Computed values

## surface reaction Ru(acac)3(ads) → Ru(acac)2(ads) + acac(ads) on Ru(10-15) at an initial B coverage of 10.6 nm⁻², 1.69 nm² cell, acac: acetylacetonate
harmonic transition-state theory on RPBE//rev-vdW-DF2 results
remark: the surface itself rearranges; the search may have missed a lower arrangement of the layer; DFT didn't follow the whole path; may be too fast, as any rise to the separated fragments isn't counted
log10 of the reaction probability per gas-surface collision at 300 °C: -14.8